Computed values

| Crystal | Space group | Method | Result |
|---|---|---|---|
| AgCdVO4 | Pnma, No. 62 | r2SCAN meta-GGA | elastic constant (C44) 28.1 GPa; elastic constant (C55) 32.9 GPa; elastic constant (C66) 31.0 GPa |
| PdPt2Sn4 | R-3m, No. 166 | r2SCAN meta-GGA | elastic constant (C11) 163 GPa; elastic constant (C12) 107 GPa; elastic constant (C13) 78.8 GPa; elastic constant (C33) 208 GPa; elastic constant (C44) 42.7 GPa; elastic constant (C14) -1.4 GPa |